According to DFT (LDA), PbSnZnTe3 [I4mm] (remark: doubtful: it includes the strain energy of another functional's geometry) has a heat of formation of -0.17 eV/atom.

According to r2SCAN+rVV10, Ta2W2Ru [I4/mmm] (remark: doubtful: it includes the strain energy of another functional's geometry) has a heat of formation of -0.23 eV/atom.

At the TM level, Hf2TaRu [P4/mmm] shows a heat of formation of -0.33 eV/atom.

At the DFT (LDA) level, Ba2CoAuN [P4/mmm] (remark: doubtful: it includes the strain energy of another functional's geometry) shows a heat of formation of -0.64 eV/atom.

According to hybrid DFT (HSE06), Mg3Pb3Se2Te4 [P3m1] has a heat of formation of -0.74 eV/atom.

When ThOI2 (phase not stated) is measured, the formation enthalpy is -228.2 kcal/mol, or -2.474 eV/atom (298 K). According to rev-vdW-DF2, ThOI2 [R3m] has a heat of formation of -2.58 eV/atom.

At the HSE06+D3(BJ) level, SbBN2 [P2_1/m] (remark: doubtful: it includes the strain energy of another functional's geometry) shows a heat of formation of 0.50 eV/atom.

At the DFT (LDA) level, YGa12 [Fm-3m] (remark: doubtful: it includes the strain energy of another functional's geometry) shows a heat of formation of 0.07 eV/atom.

According to hybrid DFT (HSE06), Cs2YScTe4 [P-3m1] has a heat of formation of -1.53 eV/atom.

According to DFT (r2SCAN), B2Al4N3As3 [P3m1] has a heat of formation of -0.37 eV/atom.

At the DFT (r2SCAN) level, UNi2Ge2 [I4/mmm] (remark: not the ground state; doubtful) shows a heat of formation of -0.47 eV/atom.

According to DFT (LDA), Ta2W3C2N3 [P3m1] (remark: doubtful: it includes the strain energy of another functional's geometry) has a heat of formation of -0.76 eV/atom.

According to DFT (r2SCAN), InGaB2As4 [Cm] has a heat of formation of -0.06 eV/atom.

According to OFR2, NiAg2CuIn2 [P3m1] (remark: doubtful: it includes the strain energy of another functional's geometry) has a heat of formation of 0.03 eV/atom.

According to DFT (PBEsol), UCuAs2 [P4/nmm] has a heat of formation of -0.44 eV/atom.

According to r2SCAN+rVV10, C16H4F6P2O2 [P-1] has a heat of formation of -0.42 eV/atom.

At the DFT (r2SCAN) level, Rb2TlScCl6 [P4/mmm] shows a heat of formation of -1.94 eV/atom.

At the OFR2 level, GeGa4STe6 [P-3m1] (remark: doubtful: it includes the strain energy of another functional's geometry) shows a heat of formation of -0.19 eV/atom.

At the MACE-MPA-0 (machine-learned potential) level, Ca2AlSbO6 [Fm-3m] shows a heat of formation of -2.62 eV/atom.

At the hybrid DFT (HSE06) level, NbW3C4 [Fmm2] shows a heat of formation of -0.20 eV/atom.

At the OFR2 level, YAlSi2 [P-3m1] shows a heat of formation of -0.48 eV/atom.

At the LAK level, HfTi5Ga2O2 [Amm2] (remark: doubtful: it includes the strain energy of another functional's geometry) shows a heat of formation of -1.37 eV/atom.

At the hybrid DFT (HSE06) level, Hf3NbC2N2 [R3m] (remark: doubtful: it includes the strain energy of another functional's geometry) shows a heat of formation of -1.31 eV/atom.

According to hybrid DFT (HSE06), Au4Ag2Li3 [C2/m] has a heat of formation of -0.34 eV/atom.

At the DFT (r2SCAN) level, Y3AuIn5 [P-62m] shows a heat of formation of -0.67 eV/atom.

At the hybrid DFT (HSE06) level, VSi4 [Im-3m] (remark: doubtful: it includes the strain energy of another functional's geometry) shows a heat of formation of 0.05 eV/atom.

At the DFT (r2SCAN) level, In3Al4AsP6 [R3m] shows a heat of formation of -0.54 eV/atom.

At the SevenNet-0 (machine-learned potential) level, Nb6GaSn [Pm-3] shows a heat of formation of -0.19 eV/atom.

At the rev-vdW-DF2 level, antimony selenobromide [P3m1] shows a heat of formation of -0.55 eV/atom.

At the DFT (r2SCAN) level, BeZn2Se2Te [P3m1] shows a heat of formation of -0.73 eV/atom.

At the DFT (PBEsol) level, HfW2VO8 [C222] shows a heat of formation of -2.39 eV/atom.

According to DFT (r2SCAN), MnCo15 [Pm-3m] has a heat of formation of -0.06 eV/atom.